First-principles data

crystal & space group & system & theory & remark & result \\
\hline
(0001)-oriented α-Al$_{2}$O$_{3}$ with a hydroxylated surface (15.3 bridging OH sites/nm²) & - & band of the Al-O stretch of OH bonded to two Al (mixed with the rock of CH3 bonded to Si; antisymmetric Si-C stretch of CH3 bonded to Si; one mode per cell) at the reacting site before the step O-SiMe3* + ZnEt2 → O-ZnEt* + SiMe3Et (earlier: SiMe3(NMe2) binds at O-H and loses NMe2 as HNMe2), simulation cell of 1.4 nm² & PBEsol & not checked against measurements; rough, from few k-points & infrared intensity (per cell, summed over both in-plane directions) 0.9 km/mol \\
Si2H6 adsorbed on Ni/Si-terminated NiSi(010) (axes b < a < c) & - & - & RPBE//rev-vdW-DF2 & the same calculation in rev-vdW-DF2 missed its lab check; an adsorbate has partly split & adsorption energy (negative if bound) -0.55 eV; formation energy (against SiH4(g) and H2(g)) -0.43 eV \\
Pca2_1 Hf$_{0.5}$Zr$_{0.5}$O$_{2}$ (111) slab in vacuum (6 cation layers) & - & P along c, Hf and Zr in alternate planes, 1×2 periodicity, 2 OH⁻ on the positive polar surface and 2 H⁺ on the negative polar surface, doping 2 La_Hf and 1 V_O per 91 Å², dopant sites in the top cation layer of the negative polar surface & LDA on r2SCAN+rVV10 geometries & the same calculation in r2SCAN+rVV10 missed its lab check; includes a lasting rearrangement of the host & segregation energy from the film's middle (negative if favorable) -1.774 eV per La \\
Ni(111) (clean surface) & - & ordered monolayer of the alcohol C8H18O (R-OH → RO* + ½ H2, R = octyl), coverage 5.5 molecules nm⁻², 2 per surface cell & rev-vdW-DF2 & not checked against measurements & reaction energy per molecule (from the uncoated surface and the gas, negative if favourable) -1.02 eV; reaction energy per area (from the uncoated surface and the gas, negative if favourable) -5.6 eV/nm²; work function of the uncoated surface 5.38 eV \\
R3m InGaZnO$_{4}$ with B substituted for 6.25% of the Ga atoms (7.7×10²⁰ cm⁻³) & - & crystal with Ga and Zn in separate layers, periodic array of neutral dopants, at the undoped r2SCAN lattice, a competing form, site symmetry 3m & r2SCAN & not checked against measurements & energy relative to the preferred form with site symmetry m 0.30 eV; mean nearest-neighbor distance of B 1.779 Å; shortest nearest-neighbor distance of B 1.501 Å; longest nearest-neighbor distance of B 2.749 Å; displacement of B from the lattice site 0.48 Å \\
antipolar orthorhombic (Pbca) HfO2 & - & clamped to the polar phase's (101) plane at +3% biaxial strain, in its own lowest orientation & HSE06 on r2SCAN+rVV10 geometries & not checked against measurements & theoretical band gap 5.9 eV \\
rutile GeO$_{2}$ & P4$_{2}$/mnm & nickel dopant on a germanium site, charge -2, spin 1, about D2h symmetry, nucleus: Ge with 6 O at 1.81 to 1.96 Å, 3.39 Å from the atom with the most spin, mean of 4 alike & r2SCAN on HSE06 geometries & the isotropic part lacks core polarization & isotropic ⁷³Ge hyperfine coupling a -1.38 MHz; axial ⁷³Ge hyperfine coupling b (A∥ = a + 2b) -0.09 MHz \\
4H-SiC(0001) slab whose top-layer Si atoms are each capped with a single H & - & etch step (*C)SiH3 + *Si-H → *C-*Si + SiH4(g), where the two that stay were already bonded before the step (SiH4 leaving, with a neighbour's H; once the site has reacted with 2 H2), in-plane cell area of 0.98 nm² & HSE06-D3(BJ)//r2SCAN+rVV10 & on the hexagonally stacked one of this polytype's two terraces & theoretical gap of the thin slab with its surface states (before the step) 3.41 eV; highest occupied level of the slab (before the step, relative to vacuum) -6.41 eV; lowest unoccupied level of the slab (before the step, relative to vacuum) -2.99 eV; theoretical gap of the thin slab with its surface states (at the transition state) 2.82 eV \\
Ir(111) (clean surface) & - & ordered monolayer of the thiol C6H5F9S (R-SH → RS* + ½ H2, R = 1H,1H,2H,2H-perfluorohexyl), coverage 2.24 molecules nm⁻², 1 per surface cell & optB88-vdW on rev-vdW-DF2 geometries & this kind of calculation missed its lab check; such changes were mostly too negative; noisy by about 0.05 eV & change in work function on coating -0.46 eV \\
amorphous mixed oxide of indium, gallium and zinc in the atomic proportions 2:1:3 & - & Ga atom (neighbours O at 1.83, 1.93 and 1.93 Å; H at 1.59 Å; nearest metal Zn at 2.80 Å; 1.59 Å from the defect) at an O vacancy holding one H (charge -1; as H on metal; the missing O was bonded to 2 In and 1 Ga; nearest metals Ga at 2.0 Å, In at 2.4 Å, In at 2.4 Å, Zn at 3.1 Å and Ga at 3.1 Å) & r2SCAN ΔSCF & not checked against measurements; a learned potential made the glass; it may ionize in a larger cell; metals trap two of the electrons, and in HSE06 such forms are almost never as stable as charge +1; includes a lasting rearrangement of the glass; without the cell's charged background, about 0.2 eV higher per unit of positive charge & core-level Ga 2p binding-energy shift (relative to its element's mean in the defect-free film) -0.22 eV \\
reaction Co(EtCp)2* → Co(cyclo[C(CHCH3)CHCHCHCH])(EtCp)* + H* on Si-terminated CoSi2(111) precovered with 5.4 Cl per nm² & - & A = 1.49 nm² & harmonic transition-state theory on optB88-vdW//rev-vdW-DF2 & the same calculation in rev-vdW-DF2 missed its lab check on clean surfaces' barriers; includes a transfer of charge that depends on the cell, and is probably overstated; may be too fast, as any rise to the separated fragments isn't counted & log10 of the forward rate constant in s⁻¹ (200 °C) 0.7; log10 of the forward rate constant in s⁻¹ (300 °C) 2.9; log10 of the forward rate constant in s⁻¹ (400 °C) 4.4 \\
exchange reaction SiHCl$_{2}$CH$_{2}$CH$_{3}$(g) + Zn(C$_{2}$H$_{5}$)$_{2}$(g) → SiHCl(CH$_{2}$CH$_{3}$)$_{2}$(g) + Zn(C$_{2}$H$_{5}$)Cl(g) & - & - & ωB97X-D3(BJ) & - & Si-Cl distance (reacting bond in the first reactant) 2.05 Å; Si-Cl Mayer bond order (reacting bond in the first reactant) 1.16; Hirshfeld charge on the Si in the first reactant 0.36 e; Zn-C distance (reacting bond in the second reactant) 1.96 Å; Zn-C Mayer bond order (reacting bond in the second reactant) 0.97; Hirshfeld charge on the Zn in the second reactant 0.48 e \\
O(2×1)/Mo(110) with threefold-hollow adsorption at θ_O = 0.5 & - & surface O atom (bonded to 3 Mo, and to Hf of the adsorbate; 0.2 Å above the adsorbate-free surface's top heavy atom; one of 2 alike) beside reacted Hf(NEt2)4 (split into C12H30HfN3 (on O) and C4H10N (on Mo)), adsorbed at an areal density of 0.55/nm² & r2SCAN+rVV10 & other products may be lower & shortest bond length O-Mo 2.05 Å; longest bond length O-Mo 2.16 Å; bond length O-Hf (to the adsorbate) 2.40 Å \\
BN & F-43m & interstitial H, net spin 1 μB at charge 0 and 0 μB at charge -1, in a metastable form at charge 0 & DD-r2SCAN & from an extrapolated curve; such barriers missed their lab check, and real ones can be far lower & classical capture barrier from the configuration-coordinate curves (hole capture at charge -1) 1.67 eV \\
monoclinic ZrO2 & P21/c & Mg on Zr's site next to Y on Zr's site, in its lowest form at each charge & r2SCAN & not checked against measurements & relaxation volume (charge 0) 6.8 Å³ \\
exchange reaction VOCl$_{3}$(g) + Al(C$_{2}$H$_{5}$)$_{3}$(g) → VO(C$_{2}$H$_{5}$)Cl$_{2}$(g) + Al(C$_{2}$H$_{5}$)$_{2}$Cl(g) & - & - & ωB97X-D3(BJ) & - & reaction entropy at 298 K and 1 bar 15.7 J/(mol K); zero-point contribution to the reaction enthalpy 1.5 kJ/mol \\
m-phase ZrO$_{2}$ (P21/c) containing magnesium at 6.25% and tungsten at 6.25% of all cations & - & no applied stress, one SQS realization with cell contents Zr$_{28}$Mg$_{2}$W$_{2}$O$_{64}$ & r2SCAN+rVV10 & not checked against measurements & energy relative to the polar Pca21 phase -28.6 meV per formula unit \\
β-Si3N4(0001) with 6.0 NH2 and 6.0 NH per nm² & - & reaction N-SiH2(NEt2)* + NH2 → N-SiH2(NEtCHMe)* + NH3 (hydrogen abstraction by a radical; following N-H* + SiH2(NEt2)2 → N-SiH2(NEt2)* + HNEt2; the grafted Si is bonded to one NH of the surface), 1.50 nm² cell & r2SCAN+rVV10 & not checked against measurements & activation barrier (from the adsorbed state) 0.01 eV; transition-state energy (relative to the separated reactants) -0.11 eV; reverse barrier (from the adsorbed products) 0.85 eV; overall barrier (largest rise from any state to a later one, desorption included) 0.16 eV \\
zincite (ZnO) & - & complex formed by a silver dopant on a zinc site and a sodium dopant on a zinc site, charge -1, Cs symmetry, atom: the defect's Na, with 4 O as neighbours & HSE06 at r2SCAN's lattice & - & single-atom (Einstein) wavenumber (stiffest axis, with all other atoms held) 290 cm-1 \\
gaseous Ru(HCOO)Cl3 & - & - & ωB97M-V//ωB97X-V & - & energy of the singlet relative to the triplet 1.3 kJ/mol; energy of the quintet relative to the triplet 23.2 kJ/mol \\
reaction Ru(cymene)(chd)* → Ru(cymene)* + chd* on Ru(10-15) precovered with 5.9 O per nm² & - & 1.69 nm² cell, chd: 1,3-cyclohexadiene, cymene: p-cymene & harmonic transition-state theory on optB88-vdW//rev-vdW-DF2 & the same calculation in rev-vdW-DF2 missed its lab check on clean surfaces' barriers; the barrier may be far too high, as the path may not begin at the reactant's lowest pose; the layer rearranges into a higher form than its reference, and a lower one may exist; the search may have missed a lower arrangement of the layer; may be too fast, as any rise to the separated fragments isn't counted & log10 of the reaction probability per collision from the gas (300 °C, if the layer doesn't block it) 0.0 \\
gaseous RhCp(chd) & - & name: (1,3-cyclohexadiene)(cyclopentadienyl)rhodium & binary-encounter-Bethe (BEB) theory on G0W0 levels//ωB97X-D3(BJ) & not checked against measurements & total electron-impact ionization cross section at 8 eV 0.192 Å²; total electron-impact ionization cross section at 10 eV 1.68 Å²; total electron-impact ionization cross section at 12 eV 3.83 Å²; total electron-impact ionization cross section at 15 eV 8.09 Å²; total electron-impact ionization cross section at 20 eV 15.7 Å²; total electron-impact ionization cross section at 30 eV 26.3 Å² \\
bare β-Ga2O3(010) & - & etch step CHF3(g) → CF2 (near the surface, with no covalent bond to it) + F (on 2 Ga) + H (on 1 O) (CHF3 breaking its C-F bond), 1.37 nm² cell & transition-state theory on rev-vdW-DF2//r2SCAN+rVV10 & not checked against measurements; other bonds change too; the surface is metastable, as it has a lower form & log10 of the rate of crossing the barrier in s⁻¹ (from the gas at 1 Torr, per free site, 25 °C) -0.8; log10 of the rate of crossing the barrier in s⁻¹ (from the gas at 1 Torr, per free site, 250 °C) 0.2; log10 of the rate of crossing the barrier in s⁻¹ (from the gas at 1 Torr, per free site, 600 °C) 1.1; log10 of the rate constant of crossing the barrier in s⁻¹ (from the adsorbed state, 25 °C) 2.4; log10 of the rate constant of crossing the barrier in s⁻¹ (from the adsorbed state, 250 °C) 6.8; log10 of the rate constant of crossing the barrier in s⁻¹ (from the adsorbed state, 600 °C) 9.1 \\
[Sc(SO$_{4}$)(H$_{2}$O)$_{5}$]⁺ + H$_{2}$O ⇌ [Sc(SO$_{4}$)(OH)(H$_{2}$O)$_{5}$] + H⁺ (aq) & - & ligand, in any protonation state: sulfate & ωB97M-V/SMD//B3LYP-D4 with no outer waters and a literature proton hydration energy & this method missed its lab check; the method's mean absolute error on like measurements is 4.1 log units & pKa at 25 °C 5.4; standard Gibbs energy of reaction at 25 °C 31.0 kJ/mol \\
Si & P6$_{3}$/mmc & hexagonal-diamond structure, in shear on (10-10) along [-12-10], other stresses relaxed & r2SCAN & - & strain energy (at 1.4% shear strain) 0.9 meV/atom; strain energy (at 3.5% shear strain) 5.6 meV/atom; strain energy (at 7% shear strain) 22.3 meV/atom; strain energy (at 10.5% shear strain) 48.9 meV/atom; strain energy (at 14% shear strain) 83.5 meV/atom; strain energy (at 17.5% shear strain) 124.9 meV/atom \\
LaCl$_{3}$ surface with (10-10) orientation & - & reaction La(dmpe)* + 3 Cl* → La vacancy + LaCl3(dmpe)(g) (dmpe = 1,2-bis(dimethylphosphino)ethane) at a top La atom (originally bonded to 8 Cl), cell area 1.96 nm² & rev-vdW-DF2//r2SCAN+rVV10 & not checked against measurements & desorption energy of the etch product 4.65 eV \\
In-Ga-O in the amorphous phase (In:Ga at. ratio 1:5) & - & O atom (neighbours Ga at 1.85 Å (which has 4 O), Ga at 1.89 Å (4 O), Ga at 1.89 Å (4 O)), defect-free quenched configuration #4 & r2SCAN ΔSCF & not checked against measurements; a learned potential made the glass & core-level O 1s binding-energy shift (relative to its element's mean in the defect-free film) 0.38 eV \\
rhombohedral BaTiO$_{3}$ & - & molybdenum at an interstitial site & HSE06 & a lower state may be missing; an unsure finite-size correction; a charge may not be stable; the guest may have taken a host atom's site; this method missed its lab check on levels & zero phonon line (hole capture at charge +5) 2.11 eV; relaxation energy (hole capture at charge +5) 0.88 eV; emission peak if radiative (hole capture at charge +5) 1.24 eV; emission width at 300 K (hole capture at charge +5) 0.63 eV \\
a Si vacancy with added H near the interface of Si4O5N2 on Si(001) & - & 3.4 Å into the Si from interface 1 & HISS & one site in one model; one charge is only metastable; the same calculation in HSE06 missed its lab check & transition level above valence band of Si (-1/-2) 1.60 eV \\
atomic H adsorbed on Al-terminated γ-TiAl(110) precovered with 4.4 Al(CH3) per nm² & - & A = 1.37 nm² & optB88-vdW//rev-vdW-DF2 & the same calculation in rev-vdW-DF2 missed its lab check on clean surfaces & formation energy (against H2(g)) 0.02 eV; change in adsorption energy from the clean surface (positive if weaker) 0.57 eV \\
ZrSiO4 & I41/amd & F on O's site next to N on O's site, charge +1, spin 1/2, about Cs symmetry, nucleus: Zr with 6 O at 2.05 to 2.25 Å, 1 N at 2.30 Å and 1 F at 2.34 Å, 2.3 Å from the atom with the most spin & HSE06 & the isotropic part is numerically unsure by about 3 MHz; the isotropic part lacks core polarization & isotropic ⁹¹Zr hyperfine coupling a 8.57 MHz \\
Ge dangling bond (backed by two Si and one Ge) with added OH near the interface of SiO2 on relaxed Si0.5Ge0.5(001) & - & d$_{int}$ = 0.5 Å (in Si$_{0.5}$Ge$_{0.5}$, from interface #2) & HISS & one site in one model; a metastable level in HSE06; a lower structure may be missing; the passivant doesn't stay bonded at the defect; the defect moves or rebonds away from this site; its rebonding leaves an atom further out short of a bond; its depth differs with its charge; the same calculation in HSE06 missed its lab check & transition level above valence band of Si0.5Ge0.5 (-1/-2) 1.14 eV \\